Relaxed structures from a DFT study of H on N's site at the threading mixed (a+c) dislocation in AlN (P63mc)

They can include metastable forms and reference structures, such as a clean host or a free molecule. Learned potentials proposed many of the starting structures, and made any amorphous part.

The defect in the dipole's cell (Al336HN335, charge +2), relaxed in r2SCAN:
672
Lattice="18.421 -18.8895 1.8583 18.7425 18.8895 -2.6399 0 0 9.9566" pbc="T T T"
N 22.892 11.655 -1.55
N 16.696 11.759 -1.494
Al 27.511 7.253 -1.356
N 19.822 11.705 -1.44
N 15.249 14.547 -1.421
Al 25.947 9.857 -1.253
N 18.438 14.434 -1.276
N 21.54 14.379 -1.297
Al 13.502 9.936 -1.157
Al 24.453 7.208 -1.058
Al 26.095 4.58 -1.006
Al 15.12 7.201 -1.005
Al 16.655 9.926 -0.957
Al 22.881 9.872 -0.998
Al 24.46 12.52 -1.022
Al 15.126 12.668 -0.974
N 20.369 17.102 -0.997
N 17.281 17.177 -0.999
Al 18.268 7.217 -0.889
Al 21.379 7.203 -0.906
Al 19.789 9.899 -0.9
Al 27.915 2.026 -0.766
Al 16.845 4.515 -0.799
Al 19.972 4.52 -0.765
Al 23.057 4.52 -0.827
Al 18.292 12.608 -0.816
Al 21.402 12.571 -0.835
Al 34.472 0.997 -0.68
Al 31.389 1.234 -0.692
Al 24.853 1.848 -0.651
Al 18.688 1.82 -0.574
Al 21.775 1.819 -0.591
Al 20.055 15.286 -0.599
Al 16.936 15.353 -0.635
Al 29.559 -0.489 -0.509
Al 23.591 -0.882 -0.368
Al 26.655 -0.805 -0.369
N 31.791 4.607 -0.337
Al 18.897 18.015 -0.295
Al 25.461 -3.571 -0.095
Al 9.436 0.453 -0.081
Al 33.398 3.688 -0.109
N 30.4 -4.278 -0.025
Al 6.542 0.775 0.043
Al 3.481 0.865 0.047
N 7.091 4.412 -0.021
Al 28.653 -3.481 0.134
Al 27.193 -6.257 0.194
Al 13.181 -3.677 0.237
N 8.84 7.098 0.301
Al 5.426 3.535 0.379
Al 30.359 -6.139 0.546
N 10.376 4.268 0.476
N 29.069 4.599 0.496
N 27.485 7.224 0.524
N 10.413 9.915 0.459
N 8.715 -4.664 0.634
Al 8.619 3.43 0.594
N 25.916 9.867 0.632
Al 11.77 -6.36 0.719
Al 7.198 6.203 0.697
N 11.972 7.114 0.651
N 7.176 -7.282 0.798
N 24.442 7.201 0.829
N 13.526 9.946 0.759
Al 30.62 3.699 0.888
N 26.096 4.545 0.876
N 15.135 7.192 0.908
N 22.863 9.883 0.895
N 24.415 12.553 0.866
N 15.153 12.682 0.937
Al 10.266 -9.002 1.003
Al 10.27 -3.865 1.002
N 32.635 -1.553 0.958
N 13.687 4.408 0.962
Al 10.368 6.118 1.04
Al 29.059 6.396 1
N 18.281 7.209 1.015
N 21.383 7.199 0.99
N 16.668 9.929 0.951
N 19.785 9.907 1
Al 32.189 -3.41 1.099
N 27.936 1.949 1.122
N 16.868 4.494 1.109
N 19.992 4.505 1.136
N 23.07 4.504 1.066
Al 27.488 9.003 1.072
N 18.282 12.628 1.087
N 21.372 12.595 1.062
Al 8.745 -6.408 1.21
N 5.812 -4.579 1.16
N 34.45 1.067 1.233
N 31.339 1.506 1.189
N 24.88 1.821 1.246
Al 11.944 8.965 1.193
N 29.566 -0.552 1.349
N 12.504 1.606 1.326
N 15.614 1.76 1.314
N 18.714 1.8 1.328
N 21.803 1.801 1.309
Al 13.525 11.775 1.346
N 20.005 15.321 1.302
N 16.898 15.373 1.269
Al 13.565 6.253 1.415
Al 26.003 6.341 1.351
Al 24.418 8.982 1.386
N 7.784 -1.969 1.491
N 20.539 -0.908 1.54
N 23.623 -0.903 1.532
N 26.686 -0.845 1.526
Al 12.17 3.434 1.54
Al 27.643 3.733 1.478
Al 15.084 9.018 1.451
Al 22.91 11.651 1.538
N 4.71 -1.838 1.591
N 11.313 -1.339 1.627
N 14.355 -0.998 1.635
N 17.449 -0.919 1.572
Al 34.28 -0.769 1.61
Al 16.724 6.312 1.595
Al 19.85 6.312 1.637
Al 22.942 6.306 1.559
Al 18.227 9.013 1.575
Al 21.338 8.99 1.554
Al 16.693 11.725 1.574
Al 19.826 11.689 1.638
N 18.843 18.053 1.602
N 22.313 -14.39 1.703
N 19.19 -14.339 1.717
Al 7.376 -3.75 1.723
N 22.36 -3.62 1.743
Al 15.332 3.58 1.717
Al 24.628 3.631 1.667
Al 15.273 14.448 1.656
N 19.256 -3.614 1.76
N 25.494 -3.597 1.813
Al 31.321 -0.474 1.756
N 9.41 0.484 1.783
Al 18.462 3.613 1.778
Al 21.561 3.611 1.762
N 33.363 3.821 1.756
Al 18.434 14.396 1.799
Al 21.533 14.355 1.786
Al 18.822 -17.977 1.925
N 16.124 -14.27 1.881
N 20.931 -11.686 1.869
N 24.081 -11.738 1.928
N 22.556 -9.02 1.936
N 20.949 -6.316 1.881
N 24.076 -6.323 1.922
N 16.182 -3.634 1.868
N 6.549 0.815 1.933
N 3.494 0.895 1.946
Al 26.456 0.982 1.898
Al 29.488 1.29 1.927
N 17.832 -11.643 1.971
N 19.436 -8.99 1.961
N 17.851 -6.307 1.966
Al 4.383 -3.647 1.968
N 28.679 -3.485 2.029
Al 14.132 0.832 2.009
Al 17.204 0.898 1.993
Al 20.288 0.906 1.982
Al 23.372 0.913 1.953
Al 33.024 2.042 2.038
N 16.346 -8.98 2.139
N 25.701 -9.03 2.059
N 27.225 -6.266 2.103
N 13.155 -3.761 2.104
Al 17.282 17.125 2.088
Al 20.354 17.07 2.08
Al 20.725 -15.298 2.202
N 14.784 -6.34 2.192
Al 19.026 -1.802 2.214
Al 22.11 -1.804 2.194
Al 25.199 -1.774 2.211
Al 28.291 -1.653 2.219
Al 11.172 0.521 2.171
Al 17.655 -15.256 2.286
N 14.758 -11.622 2.263
Al 15.952 -1.823 2.285
Al 9.476 -1.476 2.326
Al 6.333 -1.02 2.269
Al 3.232 -0.927 2.318
N 5.446 3.57 2.286
Al 19.377 -12.577 2.447
Al 22.476 -12.619 2.42
Al 20.823 -4.507 2.383
Al 23.942 -4.504 2.409
Al 12.899 -1.969 2.394
Al 20.99 -9.901 2.512
N 13.274 -8.974 2.465
Al 19.413 -7.195 2.529
Al 22.513 -7.213 2.499
N 30.409 -6.133 2.47
Al 17.748 -4.502 2.458
N 8.631 3.434 2.484
Al 16.324 -12.528 2.649
Al 17.909 -9.872 2.623
Al 24.11 -9.934 2.556
Al 25.651 -7.204 2.606
N 11.72 -6.346 2.597
Al 27.116 -4.429 2.559
Al 8.186 1.592 2.641
Al 5.102 1.741 2.645
Al 2.017 1.802 2.645
N 7.226 6.223 2.606
N 11.735 -11.607 2.712
Al 16.352 -7.196 2.699
Al 14.723 -4.546 2.658
N 30.483 3.679 2.683
Al 27.251 -9.954 2.75
N 10.143 -3.668 2.775
N 8.859 8.931 2.809
Al 14.845 -9.851 2.893
N 10.218 -9.002 2.882
Al 28.801 -7.132 2.862
Al 31.996 4.658 2.876
N 28.991 6.335 2.87
Al 13.303 -7.201 3.022
N 32.157 -3.418 2.977
Al 7.099 4.372 3.041
N 10.424 6.122 2.962
N 27.44 8.965 2.957
Al 13.29 -12.512 3.062
N 8.691 -6.369 3.088
Al 11.705 -4.553 3.107
Al 30.422 -4.315 3.066
N 11.978 8.957 3.11
N 25.955 6.303 3.238
Al 11.802 -9.848 3.296
N 27.569 3.671 3.347
N 13.592 6.241 3.326
N 24.383 8.961 3.276
N 13.547 11.784 3.265
N 12.149 3.447 3.431
Al 8.812 7.081 3.362
N 15.1 9.017 3.363
N 22.892 11.655 3.428
Al 10.268 -7.244 3.463
N 34.232 -0.742 3.484
N 16.722 6.3 3.5
N 19.829 6.295 3.538
N 22.907 6.279 3.455
N 18.226 9.012 3.479
N 21.32 8.983 3.451
Al 10.384 9.898 3.521
N 16.707 11.737 3.486
N 19.826 11.702 3.538
N 7.277 -3.669 3.589
N 31.336 -0.445 3.607
N 15.311 3.561 3.623
N 24.577 3.59 3.562
Al 10.427 4.293 3.563
Al 29.141 4.597 3.57
Al 27.507 7.231 3.624
N 15.307 14.467 3.566
N 18.432 3.589 3.682
N 21.521 3.58 3.662
Al 11.954 7.118 3.711
Al 25.947 9.853 3.725
N 18.447 14.429 3.705
N 21.542 14.379 3.682
N 18.825 -17.941 3.827
Al 8.832 -4.626 3.75
N 26.414 0.939 3.798
N 29.452 1.24 3.787
Al 13.503 9.929 3.82
Al 7.223 -7.262 3.895
N 4.315 -3.604 3.86
Al 32.64 -1.627 3.93
N 14.106 0.798 3.904
N 17.171 0.865 3.892
N 20.249 0.872 3.883
N 23.33 0.875 3.854
N 33.015 2.08 3.908
Al 24.447 7.207 3.921
N 11.152 0.552 4.046
Al 13.664 4.449 4.023
Al 26.082 4.576 3.982
Al 15.119 7.198 3.973
Al 16.66 9.915 4.024
Al 22.88 9.872 3.981
Al 24.461 12.52 3.957
Al 15.142 12.631 4.018
N 20.364 17.102 3.983
N 17.268 17.167 3.99
N 20.737 -15.27 4.104
N 18.988 -1.834 4.113
N 22.079 -1.836 4.095
N 25.18 -1.809 4.113
N 28.282 -1.706 4.118
Al 18.268 7.213 4.09
Al 21.376 7.203 4.072
Al 19.79 9.898 4.078
Al 21.403 12.571 4.144
N 17.653 -15.22 4.179
N 15.913 -1.862 4.181
N 9.42 -1.38 4.228
N 6.273 -0.968 4.171
N 3.173 -0.882 4.218
Al 31.316 1.377 4.243
Al 27.863 2.001 4.247
Al 16.844 4.513 4.18
Al 19.968 4.519 4.214
Al 23.047 4.52 4.152
Al 18.295 12.603 4.161
N 19.373 -12.558 4.342
N 22.487 -12.595 4.322
Al 5.827 -4.6 4.256
N 20.797 -4.528 4.284
N 23.933 -4.523 4.317
N 12.88 -2.023 4.273
Al 34.466 0.992 4.316
Al 24.837 1.845 4.325
Al 16.935 15.336 4.341
N 20.983 -9.893 4.411
N 19.389 -7.204 4.424
N 22.507 -7.219 4.403
N 17.707 -4.53 4.351
Al 29.631 -0.536 4.442
Al 12.504 1.672 4.396
Al 15.595 1.791 4.389
Al 18.686 1.819 4.404
Al 21.769 1.818 4.387
Al 20.055 15.285 4.381
N 16.307 -12.5 4.529
N 17.886 -9.865 4.513
N 24.121 -9.926 4.464
N 25.665 -7.211 4.518
N 14.662 -4.583 4.542
N 27.127 -4.456 4.477
N 8.132 1.654 4.532
N 1.965 1.842 4.545
N 5.056 1.786 4.544
Al 17.356 -17.027 4.561
N 16.309 -7.207 4.587
Al 7.733 -2.044 4.589
Al 17.429 -0.894 4.649
Al 20.512 -0.891 4.617
Al 23.594 -0.884 4.608
Al 26.669 -0.815 4.598
Al 4.685 -1.871 4.668
Al 11.286 -1.214 4.722
Al 14.341 -0.953 4.71
N 31.957 4.747 4.725
Al 18.884 18.011 4.681
Al 19.247 -14.366 4.8
Al 22.344 -14.418 4.777
N 14.809 -9.848 4.775
N 28.837 -7.141 4.782
Al 19.24 -3.594 4.838
Al 22.334 -3.603 4.817
N 13.262 -12.488 4.933
Al 20.954 -11.696 4.948
N 13.244 -7.232 4.905
Al 25.461 -3.576 4.882
Al 9.436 0.453 4.898
Al 33.465 3.732 4.884
Al 16.216 -14.292 4.965
Al 24.08 -11.751 4.997
Al 19.452 -8.983 5.042
Al 22.552 -9.018 5.011
Al 17.858 -6.288 5.049
Al 20.941 -6.303 4.959
Al 24.054 -6.312 4.995
N 11.62 -4.633 4.976
N 30.412 -4.292 4.97
Al 16.18 -3.604 4.953
Al 6.543 0.774 5.022
Al 3.483 0.864 5.026
N 7.093 4.412 4.957
Al 17.884 -11.647 5.06
Al 25.68 -9.035 5.127
Al 28.646 -3.484 5.097
N 11.751 -9.88 5.176
Al 16.383 -8.963 5.225
Al 27.191 -6.262 5.171
Al 13.18 -3.679 5.215
Al 14.841 -11.605 5.346
N 10.209 -7.282 5.343
Al 14.806 -6.312 5.286
N 8.841 7.097 5.279
Al 5.43 3.534 5.358
N 10.412 9.914 5.437
Al 30.356 -6.164 5.524
N 10.377 4.268 5.455
N 29.132 4.556 5.479
N 27.492 7.214 5.505
Al 13.322 -8.971 5.56
N 8.715 -4.669 5.611
Al 8.62 3.43 5.573
N 11.972 7.114 5.629
N 25.918 9.864 5.611
Al 11.77 -6.366 5.697
Al 30.735 3.738 5.68
Al 7.199 6.203 5.676
N 13.524 9.948 5.737
Al 11.81 -11.61 5.82
N 7.175 -7.284 5.777
N 32.618 -1.662 5.806
N 24.446 7.198 5.81
N 24.414 12.552 5.844
Al 32.179 -3.534 5.906
N 13.687 4.409 5.94
N 26.11 4.54 5.866
Al 29.078 6.373 5.918
N 15.135 7.194 5.887
N 16.663 9.937 5.933
N 22.863 9.882 5.874
N 15.13 12.703 5.931
Al 10.264 -9.014 5.979
Al 10.27 -3.871 5.978
N 23.072 4.504 6.047
Al 10.368 6.118 6.018
N 18.28 7.212 5.995
N 21.383 7.199 5.969
Al 27.493 8.997 6.044
N 19.784 9.908 5.978
N 21.369 12.596 6.04
N 5.812 -4.58 6.138
N 27.942 1.909 6.136
N 31.181 1.949 6.081
N 16.868 4.495 6.088
N 19.992 4.506 6.115
N 18.276 12.63 6.064
Al 8.745 -6.413 6.188
N 34.405 1.039 6.222
N 24.879 1.819 6.224
Al 11.943 8.965 6.172
N 16.872 15.373 6.247
N 29.655 -0.632 6.334
N 12.504 1.607 6.304
N 15.614 1.761 6.293
N 18.714 1.801 6.306
N 21.803 1.802 6.288
Al 26.011 6.338 6.326
Al 13.511 11.776 6.33
N 19.995 15.321 6.283
Al 27.675 3.717 6.414
Al 13.565 6.254 6.393
Al 15.082 9.02 6.431
Al 24.42 8.981 6.363
N 17.304 -16.992 6.46
N 7.784 -1.971 6.469
N 20.539 -0.907 6.518
N 23.623 -0.901 6.509
N 26.685 -0.844 6.496
Al 34.208 -0.812 6.546
Al 12.17 3.435 6.518
Al 22.943 6.306 6.537
Al 21.337 8.991 6.533
Al 22.909 11.651 6.516
N 4.709 -1.838 6.569
N 11.314 -1.337 6.606
N 14.356 -0.997 6.613
N 17.449 -0.918 6.55
Al 24.634 3.629 6.64
Al 16.724 6.314 6.573
Al 19.85 6.313 6.616
Al 18.224 9.018 6.554
Al 16.683 11.74 6.556
Al 19.822 11.691 6.616
Al 15.211 14.496 6.612
N 18.84 18.056 6.578
N 22.32 -14.389 6.681
N 19.209 -14.336 6.695
Al 7.376 -3.751 6.701
N 19.257 -3.611 6.738
N 22.36 -3.619 6.722
Al 15.332 3.581 6.695
Al 21.562 3.612 6.741
N 20.938 -11.684 6.847
N 16.183 -3.631 6.846
N 25.494 -3.596 6.791
N 9.409 0.484 6.762
Al 29.567 1.202 6.809
Al 18.462 3.614 6.757
N 33.389 3.805 6.773
Al 18.418 14.396 6.776
Al 21.528 14.356 6.764
Al 18.824 -17.981 6.905
N 16.175 -14.252 6.851
N 24.083 -11.737 6.906
N 19.442 -8.985 6.939
N 22.558 -9.019 6.915
N 17.855 -6.301 6.944
N 20.951 -6.314 6.859
N 24.076 -6.322 6.901
Al 4.383 -3.648 6.947
N 6.548 0.815 6.912
N 3.49 0.894 6.924
Al 23.372 0.914 6.931
Al 26.456 0.98 6.877
N 17.849 -11.634 6.95
N 25.702 -9.03 7.037
N 28.673 -3.482 6.999
Al 31.231 -1.244 6.953
Al 14.132 0.833 6.987
Al 17.204 0.899 6.971
Al 20.288 0.907 6.96
Al 32.96 2.029 6.959
N 16.358 -8.964 7.114
N 27.223 -6.266 7.081
N 13.155 -3.758 7.082
Al 11.171 0.521 7.149
Al 17.284 17.125 7.053
Al 20.352 17.072 7.057
Al 20.734 -15.298 7.181
N 14.794 -11.576 7.229
N 14.786 -6.335 7.17
Al 19.026 -1.8 7.192
Al 22.109 -1.803 7.171
Al 25.195 -1.773 7.186
Al 28.255 -1.66 7.186
Al 6.332 -1.021 7.247
Al 17.678 -15.254 7.257
Al 15.953 -1.821 7.263
Al 9.477 -1.48 7.305
Al 3.229 -0.927 7.297
N 5.446 3.57 7.265
Al 19.385 -12.576 7.425
Al 22.479 -12.618 7.398
N 13.278 -8.964 7.444
N 30.397 -6.14 7.443
Al 17.75 -4.498 7.436
Al 20.824 -4.505 7.361
Al 23.941 -4.503 7.388
Al 12.899 -1.967 7.372
H 30.579 4.073 7.439
Al 20.992 -9.9 7.49
Al 24.111 -9.934 7.535
Al 19.415 -7.192 7.506
Al 22.514 -7.213 7.477
Al 27.111 -4.431 7.539
N 8.631 3.434 7.463
Al 16.338 -12.513 7.616
Al 17.915 -9.865 7.599
Al 25.65 -7.205 7.584
N 11.719 -6.342 7.575
Al 14.724 -4.542 7.635
Al 8.185 1.591 7.619
Al 5.1 1.74 7.623
Al 2.011 1.8 7.622
N 7.227 6.224 7.585
N 11.752 -11.589 7.694
Al 27.25 -9.955 7.729
Al 16.357 -7.186 7.676
N 10.141 -3.665 7.75
Al 28.795 -7.136 7.845
N 32.042 -3.338 7.821
Al 32.098 4.732 7.801
N 29.019 6.353 7.807
N 8.86 8.932 7.788
Al 14.861 -9.824 7.866
N 10.216 -8.998 7.859
N 10.424 6.123 7.941
N 27.447 8.974 7.93
Al 13.339 -12.431 8.036
Al 13.304 -7.193 7.999
Al 30.38 -4.316 8.026
Al 7.099 4.372 8.02
N 8.69 -6.366 8.066
Al 11.704 -4.548 8.085
N 11.979 8.96 8.089
N 25.972 6.307 8.215
N 13.541 11.793 8.245
Al 11.803 -9.834 8.27
N 27.632 3.693 8.285
N 13.593 6.242 8.304
Al 8.812 7.082 8.34
N 15.099 9.022 8.341
N 24.386 8.961 8.253
Al 10.267 -7.241 8.441
N 12.15 3.448 8.409
N 22.913 6.279 8.432
N 21.32 8.984 8.429
N 34.217 -0.752 8.452
N 24.598 3.591 8.534
Al 10.427 4.294 8.541
N 16.722 6.302 8.479
N 19.831 6.296 8.516
N 18.223 9.018 8.457
Al 10.385 9.903 8.5
N 7.275 -3.669 8.568
N 31.297 -0.562 8.648
N 15.312 3.562 8.602
N 21.529 3.581 8.641
Al 29.047 4.745 8.648
Al 8.832 -4.624 8.729
N 29.57 1.353 8.707
N 18.435 3.59 8.661
Al 11.955 7.119 8.689
N 18.813 -17.945 8.807
N 4.312 -3.604 8.839
N 23.342 0.88 8.832
N 26.45 0.957 8.777
N 32.978 2.036 8.84
Al 7.224 -7.263 8.872
N 14.106 0.799 8.883
N 17.172 0.866 8.871
N 20.253 0.874 8.861
N 11.152 0.552 9.025
Al 13.664 4.45 9.001
N 20.737 -15.272 9.083
N 18.988 -1.833 9.091
N 22.078 -1.833 9.073
N 25.176 -1.801 9.088
N 28.257 -1.677 9.072
Al 32.703 -1.592 9.067
N 6.272 -0.968 9.149
N 17.653 -15.228 9.154
Al 5.826 -4.601 9.234
N 15.913 -1.86 9.159
N 9.42 -1.38 9.207
N 3.171 -0.881 9.197
N 19.374 -12.561 9.322
N 22.487 -12.596 9.301
N 17.708 -4.528 9.33
N 20.798 -4.527 9.262
N 23.934 -4.52 9.295
N 12.881 -2.021 9.251
N 20.984 -9.894 9.39
N 24.122 -9.926 9.442
N 19.389 -7.203 9.403
N 22.507 -7.218 9.381
Al 12.505 1.672 9.374
Al 15.596 1.791 9.367
Al 17.335 -17.037 9.531
N 16.307 -12.501 9.507
N 17.887 -9.864 9.492
N 25.666 -7.208 9.497
N 14.662 -4.58 9.52
N 27.129 -4.446 9.455
N 8.132 1.654 9.51
N 1.963 1.843 9.522
N 5.055 1.787 9.522
N 16.311 -7.204 9.565
Al 7.733 -2.043 9.567
Al 4.684 -1.871 9.646
Al 17.429 -0.893 9.627
Al 20.512 -0.89 9.596
Al 11.286 -1.213 9.7
Al 14.342 -0.953 9.688
Al 19.246 -14.371 9.778
Al 22.343 -14.418 9.756
N 14.814 -9.838 9.755
N 28.838 -7.136 9.762
Al 19.24 -3.593 9.817
Al 22.334 -3.602 9.795
N 13.272 -12.441 9.917
Al 20.954 -11.697 9.926
N 13.245 -7.224 9.883
Al 20.941 -6.302 9.937
Al 16.18 -3.602 9.931
Al 16.239 -14.292 9.956
Al 24.08 -11.751 9.975
Al 17.886 -11.647 10.036
Al 19.453 -8.982 10.021
Al 22.552 -9.018 9.989
Al 17.86 -6.286 10.029
Al 24.055 -6.31 9.974
N 11.619 -4.628 9.954
Al 25.681 -9.033 10.105
N 11.752 -9.86 10.152
Al 16.388 -8.957 10.206
Al 14.862 -11.585 10.337
N 10.208 -7.274 10.321
Al 14.808 -6.308 10.265
Al 13.326 -8.96 10.539
Al 11.819 -11.576 10.797
N 17.299 -16.991 11.428
